formula; symmetry; system; theory; remark; result
monoclinic ZrO2; P21/c; Si on Zr's site next to Ti on Zr's site, charge +1, spin 1/2, about C1 symmetry, nucleus: O with 3 Zr at 2.03 to 2.21 Å, 2.79 Å from the atom with the most spin; PBEsol on HSE06 geometries; a lower, rearranged state exists; "isotropic hyperfine interaction with the oxygen-17 nucleus -3.52 MHz; ¹⁷O anisotropic hfi parameter (A∥ − a)/2 -5.91 MHz; quadrupolar coupling constant χ of oxygen-17 -0.50 MHz; ∫(ρ↑ − ρ↓) dV over the atom's Voronoi cell 0.038 electrons"
Si(001)-(2×1) surface terminated with chlorine except at the reaction site; -; "band of the Si-Si stretch of SiH bonded to two Cl and Si (mixed with the motion of the slab's own bonds; symmetric Si-Cl stretch of Cl bonded to Si; one mode per cell) at the reacting site after the step SiHCl3(g) → SiHCl2* + Cl* (at the two atoms of one dimer (bare Si and bare Si)), 2.4 nm² cell"; DFT (PBEsol); the product may have lower forms; d_avg of the bonds involved in the stretching mode 2.370 angstrom
elementary step *SiFI → *SiI + *F on tetragonal-phase MoSi2(110) with mixed Mo/Si termination; -; -; r²SCAN+rVV10//rev-vdW-DF2; "the same calculation in rev-vdW-DF2 missed its lab check; only an estimate, as no saddle converged"; E_TS − E_IS, with the adsorbed reactant as initial state 1.20 eV
bilayer of BiTeCl (Cl-Bi-Te from the bottom) on BiTeCl (Te-Bi-Cl from the bottom) in AbC AbC stacking; -; sites lettered from the bottom, anions in capitals; HSE06 on r²SCAN+rVV10 geometries; not checked against measurements; computed band gap E_g 2.37 eV
alpha-Ge; -; C–vacancy complex (C(Ge)–V(Ge)), at the measured lattice, charge -3, spin 1/2, about Cs symmetry, nucleus: Ge with 4 Ge at 2.45 to 2.46 Å, 5.81 Å from the atom with the most spin; PBEsol on HSE06 geometries; the isotropic part lacks core polarization; "isotropic component of the germanium-73 hyperfine tensor -2.81 MHz; ⁷³Ge axial hyperfine parameter b (defined by A∥ = a + 2b) -0.57 MHz"
planar-constrained layered-hexagonal Zn0.67Mg0.33O:S (S on 4.17% of anion sites); -; stress-free, one quasi-random Zn32Mg16O46S2 cell; r2SCAN meta-GGA; the same calculation in HSE06 missed its lab check; computed band gap E_g (counting any defect levels) 1.83 eV
wurtzite CdSe (P63mc) with Ga on 6.25% of the Cd sites (1.1×10²¹ cm⁻³); -; periodic array of neutral dopants, at the undoped r2SCAN+rVV10 lattice, no spin-orbit coupling; LAK on r²SCAN geometries; not checked against measurements; Fermi level position above the CBM (pristine host, same electron density, compensating jellium) 1.422 eV
anatase cell of 16 TiO2 units with 1 La and 1 P occupying Ti positions; -; lowest arrangement found, stress-free, space group P1; r²SCAN+rVV10; not checked against measurements; "effective coordination number (ECoN) of La 5.4; largest lanthanum shift from the ideal position 0.27 angstrom; ⟨P–X⟩ bond length 1.549 angstrom; shortest P–X bond (X = any bonded atom) 1.527 angstrom; effective coordination number (ECoN) of P 4; largest phosphorus shift from the ideal position 0.50 angstrom"
amorphous Ga-Zn mixed oxide with a molar Ga-to-Zn ratio of 2:1; -; "H atom (of a hydroxyl; nearest O at 0.989 and 1.62 Å; its O has Ga at 1.88 Å (which has 5 O), Zn at 1.90 Å (4 O)) at interstitial H (charge +1; as a hydroxyl; nearest metals Ga at 2.4 Å, Zn at 2.5 Å, Zn at 2.6 Å, Ga at 2.7 Å and Ga at 3.0 Å)"; HSE06 on r²SCAN geometries; "such values missed their lab check, which had only other elements; a learned potential made the glass; includes a lasting rearrangement of the glass"; "²H quadrupole coupling constant C_Q 0.210 MHz; EFG asymmetry parameter η 0.08"
θ-Al2O3; C2/m; F on O's site next to Mg on Al's site, charge +1, spin 1/2, on the O site with 3 Al at a mean 1.83 Å and the Al site with 6 O at a mean 1.93 Å, about C1 symmetry, nucleus: F with 2 Al at 1.78 to 2.09 Å and 1 Mg at 2.13 Å, part of the defect, 3.11 Å from the atom with the most spin; PBEsol on HSE06 geometries; HSE06, which gave the structure, may spread the hole too far; ∫(ρ↑ − ρ↓) dV over the atom's Voronoi cell 0.000 electrons
surface step H2O2* + Cl* → OOH* + HCl* on an Rh(111) slab carrying 6.0 preadsorbed Cl atoms per nm²; -; 1.01 nm² cell; RPBE//rev-vdW-DF2; "not checked against measurements; an adsorbed state may be short-lived"; energy of reaction with all species adsorbed separately 0.96 eV
Nb_2 on ML 1T-HfS2; -; lowest form found, unreacted with the surface; rev-vdW-DF2; the same calculation in r2SCAN+rVV10 missed its lab check; "binding energy per atom relative to isolated adatoms (positive = bound) -0.04 eV; adatom detachment energy (one atom, final state an isolated adatom) -0.08 eV; E_f/atom, referenced to the bulk metal 2.16 eV"
S at the Σ3 (111)[1-10] symmetric tilt grain boundary in bcc W; -; 1.44 solute atoms per nm²; DFT (PBEsol); the same calculation in r2SCAN missed its lab check; energy change on moving the solute from its most stable bulk W site to the most stable segregation site (negative if bound) -2.77 eV
additional molybdenum atom in the amorphous Ru50Ti50 matrix; -; relaxed from the largest voids, mean over sites; RPBE on r²SCAN geometries; "not checked against measurements; a learned potential made the glass"; dissolution energy relative to bulk Mo 0.82 eV
hydroxylated α-cristobalite SiO2(101) (single silanols, 4.9 OH/nm²); -; band of the torsion of OH bonded to Si (one mode per cell) at the reacting site after the step O-Ru(C5H5)* + H2O → O-Ru(OH)* + CpH (earlier: RuCp2 binds at O-H and loses Cp as CpH), 1.6 nm² cell; r²SCAN+rVV10; the product may have lower forms; contribution of the assigned motion to the band 64 %
the aqueous cleavage of the Si-N bond of Si(OH)3-NHSi(OH)3 (a cluster model of silicon nitride) by water (helped by NH3); -; 3 further explicit waters, etchant at 1 mol/L, an alternative to the lowest path found, associative path; ωB97M-V/C-PCM//B3LYP-D4; "this method missed its lab check; ωB97M-V's Si-N barriers are far below those from measured etch rates"; Gibbs free energy barrier at 25 °C (largest rise from the reactants or any preceding minimum) 78.0 kJ/mol